DFT results

GW (G0W0 from PBE) run on zinc-blende AlAs in F-43m finished: calculated smallest valence-to-conduction band gap at the same k-point = 2.996 eV; vs measured: smallest direct gap = 3.0 eV (zincblende)